First-principles data

## low-density amorphous structure of InGaZnO4 at 4.75 grams per cubic centimetre, O atom (bonded to 2 In, 1 Ga and 1 Zn; 2.34 Å from the defect) at an O vacancy (charge +2; the missing O was bonded to 3 In; nearest metals In at 2.3 Å, In at 2.5 Å, In at 2.7 Å, Ga at 3.2 Å and Ga at 3.6 Å)
r²SCAN results
remark: such values missed their lab check; a learned potential made the glass
C_Q(¹⁷O): 1.95 MHz
asymmetry parameter η of the electric field gradient tensor: 0.14

## NH2NH adsorbed on Ru(0001) precovered with 0.6 cymene per nm², 1.59 nm² cell, cymene: p-cymene
RPBE//rev-vdW-DF2 results
remark: the same calculation in rev-vdW-DF2 missed its lab check on clean surfaces
formation energy w.r.t. NH3(g) + H2(g): 1.26 eV

## ZrO2 (Pca21), point defect Ru_{Zr}
r²SCAN with HSE06 band edges results
remark: such peaks were too low in GaN
peak photon energy emitted if hole capture by the -1 charge state is radiative: 2.04 eV

## OH-terminated monoclinic HfO2(001) (7.6 bridging OH nm⁻²), band of the symmetric C-H stretch of CH3 bonded to Si (3 modes per cell) at the reacting site after the step O-H* + SiMe3(NMe2) → O-SiMe3* + HNMe2, 1.1 nm² cell
GGA-PBEsol results
remark: the product may have lower forms
average bond length for the stretching mode: 1.104 Å

## SiMeCl3 adsorbed on bare Ir(111), coverage 0.98 per nm², intact
r²SCAN+rVV10 results
remark: this method missed its lab check; at best metastable, as a reacted form is lower in r2SCAN+rVV10
energy of adsorption, negative when adsorption is favorable: -0.65 eV

## lone Cu adatom on the Ge-alloyed Co(0001) surface, with Ge in 25% of top-layer sites
transition-state theory on r²SCAN+rVV10 with RPBE's prefactor results
remark: not checked against measurements; the added element's arrangement is assumed
single-path hopping rate in the most favorable direction at 25 °C: 8.3e+06 s⁻¹
single-path hopping rate in the most favorable direction at 100 °C: 9.5e+07 s⁻¹
single-path hopping rate in the most favorable direction at 250 °C: 1.5e+09 s⁻¹
single-path hopping rate in the most favorable direction at 400 °C: 7.2e+09 s⁻¹

## Ni13Ga9 (C2/m), r2SCAN structure, axes b < c < a
HSE06 results
ρλ product (constant mean free path, from the direction-averaged conductivity): 16.8 ×10⁻¹⁶ Ω m²

## gaseous SiH3(NC4H8), name: (pyrrolidino)silane
binary-encounter-Bethe (BEB) theory on Hartree-Fock orbitals with an ωB97M-V threshold results
remark: not checked against measurements
k_ion (Maxwellian electrons, kBT = 2 eV): 4.2e-16 m³/s
k_ion (Maxwellian electrons, kBT = 3 eV): 3.1e-15 m³/s
k_ion (Maxwellian electrons, kBT = 5 eV): 2e-14 m³/s
k_ion (Maxwellian electrons, kBT = 10 eV): 1.1e-13 m³/s

## adsorbate-free Mo(110), C atom (in C2H4; bonded to 2 H and C, and to 2 Mo of the surface) of the adsorbed product of the step Et* → CH2=CH2* + H* (earlier: Et is adsorbed alone), coverage 0.89 per nm²
PBEsol ΔSCF on r²SCAN+rVV10 geometries results
remark: the product may have lower forms
C 1s core-level binding energy relative to EF (calibrated against one experimental peak): 284.12 eV

## otherwise H-covered Si0.25Ge0.75(001)-2×1, band of the symmetric Ge-H stretch of GeH3 bonded to Si (2 modes per cell) at the reacting site after the step Ge2H6(g) → GeH3* + GeH3* (at the two atoms of one dimer (bare Si and bare Si)), 2.5 nm² cell
rev-vdW-DF2 results
remark: the product may have lower forms
intensity-weighted mean harmonic frequency: 2037 cm-1

## H-covered 4H-SiC(000-1), neutral S atom on C's site, 0.98 nm² cell
r²SCAN+rVV10 results
remark: a state is metallic, and so sensitive to the k-mesh
Hirshfeld charge of the S atom (in the top atomic layer, without that site's H): -0.01 e

## surface-bound cyclo[CH2CH2CH2CH2CH2CH2] on Si-terminated TiSi2(111) in the C54 structure
RPBE//rev-vdW-DF2 results
remark: the same calculation in rev-vdW-DF2 missed its lab check
Ead (negative = bound): 0.26 eV
formation energy w.r.t. CH4(g) + H2(g): 4.97 eV

## beta-Ga2O3 (C2/m), point defect Ge_{Ga}, on the 4i site with 4 O neighbours at a mean 1.85 Å
DD-RSH-CAM results
nearest-neighbour distance dNN of Ge (neighbour: O), charge +1: 1.74 Å
off-centre displacement of the Ge atom at charge +1: 0.00 Å

## an O vacancy near the interface of amorphous Al2O3 on amorphous InGa3Zn2O8, 1.7 Å into the amorphous InGa3Zn2O8 from interface 2, total charge 0, reaction: the O vacancy + H2 → 2 H on its cations
r²SCAN results
remark: one path at one site in one model; more than one step, with one saddle converged; not checked against measurements
apparent activation energy relative to the separated neutral site and gas-phase H2: 1.56 eV

## gas-phase dissociative electron attachment e⁻ + GaH2Ph → GaHPh + H⁻
ωB97M-V//ωB97X-D3(BJ) results
remark: not checked against measurements
thermochemical threshold Eth(0 K): 2.70 eV

## 4H-SiC, vanadium incorporated on the silicon sublattice complexed with a silicon-on-carbon antisite defect, 4H polytype, charge +2, Cs symmetry
RPBE at r²SCAN's lattice results
shortest Si–C bond length at the defect: 1.770 Å

## adsorbed SiCl2I2 on Si-terminated TaSi2(10-12)
optB88-vdW//rev-vdW-DF2 results
remark: the same calculation in rev-vdW-DF2 missed its lab check on binding energies
G_ads (harmonic), 10 Pa, 200 °C: 0.67 eV
G_ads (harmonic), 10 Pa, 300 °C: 0.94 eV
G_ads (harmonic), 10 Pa, 400 °C: 1.19 eV

## wurtzite AlN (P63mc), O on N's site, in its lowest form at each charge
r²SCAN results
remark: not checked against measurements
ΔV_rel (q = -1, EF = EV): 5.1 Å3
relaxation volume (charge state -1, electron reservoir at the CBM): -1.7 Å3
dΔE_f/dε for (001) in-plane biaxial strain (positive in tension), q = -1, εF = 0 at the VBM: -153 meV/%
strain sensitivity of the defect formation energy under [100] uniaxial tensile stress, signed minimum over orientations (q = -1, Fermi level at VBM): -69 meV/%
max. dE_f/dε over orientations (uniaxial stress ∥ [100], tensile ε > 0, q = -1, EF = E_VBM): -26 meV/%

## LuRuB2 (Pnma), r2SCAN structure, axes b < a < c
HSE06 + Boltzmann transport with a constant relaxation time results
remark: the same calculation in r2SCAN missed its lab check on Hall coefficients for a constant mean free path
ordinary low-field Hall coefficient RH for B ∥ a at 295 K (negative for electrons): 2.02 ×10⁻¹⁰ m³/C
ordinary Hall coefficient R0 at 295 K in a weak field parallel to b (negative for electron-like carriers): 5.21 ×10⁻¹⁰ m³/C
ordinary weak-field Hall coefficient at 295 K with the field along the c axis (negative for electron-like carriers): 5.22 ×10⁻¹⁰ m³/C
direction-averaged ordinary low-field Hall coefficient RH at 295 K (negative for electrons): 4.15 ×10⁻¹⁰ m³/C

## TiN (Fm-3m), free-standing [111] nanowire (d = 0.48 nm), 14 atoms per repeat, as Ti7N7
PBEsol on rescaled r²SCAN geometries results
remark: this method missed its lab check on elements' work functions
WF: 3.16 eV

## sulfur substituted for nickel at the coincidence-site-lattice (CSL) interface of NiAl(110) and Ru(0001), most stable site, one solute atom per 0.93 nm², matched at 8:15 surface cells, rotated by 30°, Ru strained by -0.2% and -2.2%
r²SCAN results
remark: an idealized interface, with no sites tried inside the Ru
nearest Ni neighbor distance of the S solute: 2.18 Å
nearest Ru neighbor distance of the S solute: 2.21 Å
nearest Al neighbor distance of the S solute: 2.54 Å
Bader partial charge of the S impurity atom: -1.05 e
Voronoi atomic volume of segregated S: 12.8 Å3

## Si (Fd-3m), Rh on Si's site at the 30° Shockley partial, Burgers vector 1/6⟨112⟩, line along ⟨110⟩, glide plane (111), core structure: glide set, with its core atoms paired along the line, one defect per 15.4 Å of line
r²SCAN results
remark: not checked against measurements
ε(0/-1) − E_VBM,bulk at the core: 0.25 eV
(+1/0) transition level above the bulk valence band maximum for the defect in bulk material: 0.43 eV
(0/-1) transition level above the bulk valence band maximum for the defect in bulk material: 0.72 eV

## dissociative electron attachment to gas-phase AlH2(NH3) yielding H⁻ and AlH(NH3)
B2GP-PLYP-D3(BJ)//ωB97X-D3(BJ) results
remark: not checked against measurements
thermochemical threshold Eth(0 K): 1.99 eV

## alpha-GeTe (R3m), point defect Cu_{i}
DD-RSH-CAM results
remark: a lower state may be missing; this method missed its lab check
maximum stable charge state: 1 e
lowest stable defect charge state: 0.00 e